Calculated properties

Q: What does r2SCAN+rVV10 give for the reaction HfCp2Cl2 → C10H9Cl2Hf* + H* (by C-H scission; HfCp2Cl2 = dichlorobis(cyclopentadienyl)hafnium) at a full inhibitor layer of aniline (bound by aniline → C6H6N* + ½ H2; 2.0 per nm²) on bare W(110) (1.48 nm² cell) (remark: not checked against measurements)?
A: The E$_{TS}$ − E(separated reactants) is -0.48 eV, the barrier height measured from the adsorbed state is 0.56 eV, the change in transition-state energy due to the inhibitor (inhibited − uninhibited, most favorable site on each) is 1.85 eV and the adsorbed-product state energy with respect to the isolated reactants is -1.45 eV.

Q: What does rev-vdW-DF2//r2SCAN+rVV10 give for the reaction [C4H9S]* + HfCp(OMe)3 → OMe* + [C4H9S]Hf(C5H5)(OMe)2 (HfCp(OMe)3 = (cyclopentadienyl)trimethoxohafnium) at a full inhibitor layer of butanethiol (bound by BuSH → C4H9S* + ½ H2; 5.7 per nm²), less one molecule per cell, on clean Ru(0001) surface (A = 1.57 nm² per cell) (remark: not checked against measurements; from a constrained structure, not a true saddle; the true top may be higher)?
A: The E$_{TS}$ − E(separated reactants) is 2.67 eV and the barrier height measured from the adsorbed state is 3.21 eV.

Task: estimate the optB88-vdW//r2SCAN+rVV10 result for the reaction O-H* + Ru(tmm)(CO)3 → O-Ru(CO)3(tmm·H)* (Ru(tmm)(CO)3 = tricarbonyl(trimethylenemethane)ruthenium) at a full inhibitor layer of HCOOH (bound by HCOOH + OH* → CHO2* + H2O; 4.1 per nm²), less one molecule per cell, on amorphous SiO$_{2}$ surface bearing 4.1 OH groups per nm² (A = 1.45 nm² per cell) (remark: not checked against measurements; one patch of a glass that a learned potential made; the slab has a lower form).
Answer: E$_{TS}$ − E(separated reactants) 0.57 eV, barrier height measured from the adsorbed state 1.31 eV, change in transition-state energy due to the inhibitor (inhibited − uninhibited, most favorable site on each) 0.67 eV and adsorbed-product state energy with respect to the isolated reactants -0.30 eV

Q: What does optB88-vdW//r2SCAN+rVV10 give for the reaction Hf(NMe2)4 → C8H23HfN4* + H* (by C-H scission; Hf(NMe2)4 = tetrakis(dimethylamido)hafnium) at a full inhibitor layer of diethyl sulfide (bound by Et2S → C4H9S* + ½ H2; 2.7 per nm²) on clean Cu(111) surface (A = 1.48 nm² per cell) (remark: not checked against measurements; the inhibitors move aside, over an unknown barrier)?
A: The E$_{TS}$ − E(separated reactants) is 0.81 eV and the barrier height measured from the adsorbed state is 1.74 eV.

Q: What does rev-vdW-DF2//r2SCAN+rVV10 give for the reaction N-H* + TiBr4 → N-TiBr3* + HBr on amorphous Si$_{3}$N$_{4}$ film surface with NH$_{2}$ and NH site densities of 4.3 and 4.3 nm⁻², respectively (A = 1.16 nm² per cell) (remark: r2SCAN+rVV10 missed its lab check on barriers; its edge-sharing tetrahedra may be unusually reactive; one patch of a glass that a learned potential made; the saddle may be that of another motion; the slab has a lower form)?
A: The E$_{TS}$ − E(separated reactants) is -0.44 eV.

Q: What does optB88-vdW//r2SCAN+rVV10 give for the reaction [C6H13S]* + Hf(NMe2)4 → NMe2* + [C6H13S]Hf(NMe2)3 (Hf(NMe2)4 = tetrakis(dimethylamido)hafnium) at a full inhibitor layer of hexanethiol (bound by HexSH + OH* → C6H13S* + H2O; 4.2 per nm²) on amorphous HfO$_{2}$ surface bearing 6.7 OH groups per nm² (A = 1.19 nm² per cell) (remark: not checked against measurements; from a constrained structure, not a true saddle; one patch of a glass that a learned potential made; the constraint may raise the top; the products lie above the transition state)?
A: The E$_{TS}$ − E(separated reactants) is 1.04 eV.

Q: What does rev-vdW-DF2 on r2SCAN+rVV10 geometries give for the reaction Si-C + H2 → Si-H + H-C of one molecule with one Si-C bond in non-crystalline SiCN hydrogenated to 39 at.% H (cell formula Si$_{36}$N$_{22}$C$_{28}$H$_{54}$) (one representative site: d(Si–C) = 1.89 Å, attacked Si neighbors 1 N + 3 C, leaving C neighbors 4 Si, ∠Si–C–Si = 89°, 104°, 132° from this bond) (remark: barely checked against measurements; the glass is a bond-switching model; probably about 0.2 eV too low, to judge by coupled cluster on molecules)?
A: The reaction barrier measured from the free molecule and the empty glass is 3.16 eV and the activation energy E$_{a}$ from the lowest-energy pre-reaction state at the bond is 3.05 eV.

Task: estimate the r2SCAN+rVV10 result for the reaction MoCp2H2 → C10H11Mo* + H* (by C-H scission; MoCp2H2 = bis(cyclopentadienyl)dihydridomolybdenum) at a full inhibitor layer of (dimethylamino)trimethylsilane (bound by SiMe3(NMe2) → SiC5H14N* + ½ H2; 2.0 per nm²) on clean Mo(110) surface (A = 1.54 nm² per cell) (remark: not checked against measurements; the inhibitors move aside, over an unknown barrier; the top may be a constrained point on the way into the layer).
Answer: E$_{TS}$ − E(separated reactants) -0.10 eV and change in transition-state energy due to the inhibitor (inhibited − uninhibited, most favorable site on each) 3.00 eV

Q: What does optB88-vdW//r2SCAN+rVV10 give for the reaction O-[C4H12NSi]* + AlMe2(OiPr) → O-AlMe(OiPr)* + [C4H12NSi]Me (AlMe2(OiPr) = isopropoxodimethylaluminium) at a full inhibitor layer of bis(dimethylamino)dimethylsilane (bound by SiMe2(NMe2)2 + H* → SiC4H12N* + C2H7N; 1.8 per nm²) on amorphous Al$_{2}$O$_{3}$ surface bearing 7.2 OH groups per nm² (A = 1.11 nm² per cell) (remark: not checked against measurements; one patch of a glass that a learned potential made; the slab has a lower form)?
A: The E$_{TS}$ − E(separated reactants) is 0.69 eV, the barrier height measured from the adsorbed state is 2.67 eV, the adsorbed-product state energy with respect to the isolated reactants is -1.30 eV and the reaction energy between isolated reactants and isolated products is 0.17 eV.

Q: What does optB88-vdW//r2SCAN+rVV10 give for the reaction O-[C5H13O2Si]* + MoCl5 → O-MoCl4* + [C5H13O2Si]Cl at a full inhibitor layer of trimethoxy(propyl)silane (bound by Si(nPr)(OMe)3 + H* → SiC5H13O2* + CH4O; 1.8 per nm²) on TiN(111) terminated by a full O overlayer where the next N plane would sit, with one H per three O (A = 1.62 nm² per cell) (remark: not checked against measurements)?
A: The E$_{TS}$ − E(separated reactants) is 0.47 eV, the adsorbed-product state energy with respect to the isolated reactants is -0.56 eV and the reaction energy between isolated reactants and isolated products is -0.10 eV.

Q: What does r2SCAN+rVV10 give for the reaction As-Se + H2O → As-OH + H-Se of one molecule with one As-Se bond in glassy As$_{2}$Se$_{3}$ (attack at the As of one AsSe3 unit, 2.5 Å bond taken as typical, leaving Se shared by 2 As with a bridging angle of 88°) (remark: barely checked against measurements; a learned potential made the glass; probably about 0.2 eV too low, to judge by coupled cluster on molecules; the attacked bond doesn't fully break)?
A: The reaction barrier measured from the free molecule and the empty glass is 1.24 eV and the activation energy E$_{a}$ from the lowest-energy pre-reaction state at the bond is 1.19 eV.

Q: What does r2SCAN+rVV10 give for the reaction N-H* + Mo(C6H6)2 → N-Mo(C6H6)(C6H6·H)* on AlN(0001) with a mixed 3:1 NH$_{2}$:NH$_{3}$ termination, one group on every top Al atom (A = 1.00 nm² per cell) (remark: this method missed its lab check on barriers; a lower path may exist; a structure isn't fully relaxed; the polar slab has an unscreened field)?
A: The E$_{TS}$ − E(separated reactants) is 2.92 eV.

Q: What does rev-vdW-DF2//r2SCAN+rVV10 give for the reaction [C4H9S]* + Hf(NMe2)4 → NMe2* + [C4H9S]Hf(NMe2)3 (Hf(NMe2)4 = tetrakis(dimethylamido)hafnium) at a full inhibitor layer of butanethiol (bound by BuSH → C4H9S* + ½ H2; 5.4 per nm²) on clean Pt(111) surface (A = 1.67 nm² per cell) (remark: not checked against measurements; a surface atom is drawn up, over an unknown barrier; an inhibitor lifts off the surface, over an unknown barrier; from a constrained structure, not a true saddle)?
A: The E$_{TS}$ − E(separated reactants) is 3.24 eV and the barrier height measured from the adsorbed state is 3.76 eV.